Compound  Symmetry  System  Functional  Result
Hf₅Si₄  P4₁2₁2  at 600 K  r2SCAN meta-GGA  cubic-to-harmonic force ratio in percent at classical thermal displacements 17; percent 4-phonon contribution to τ⁻¹ of heat-carrying phonons 10; Wigner coherence term as a percentage of total κL 5
Na₄OBr₂  I4/mmm  -  r2SCAN meta-GGA  maximum phonon frequency 449 cm^-1; zone-center wavenumber νLO of the highest longitudinal mode 449 cm^-1; centroid of the phonon DOS 167 cm^-1; Debye temperature θD from the average phonon frequency 321 K; largest phonon band gap 28 cm^-1; vibrational energy at 0 K 31.1 meV atom⁻¹
ullmannite-type BiIrS  -  -  r2SCAN meta-GGA  elastic constant C11 273 GPa; elastic constant C12 69.8 GPa; elastic constant C44 70.7 GPa
ZnMo₂O₇  P2₁  -  r2SCAN meta-GGA  low-frequency dielectric constant 7.1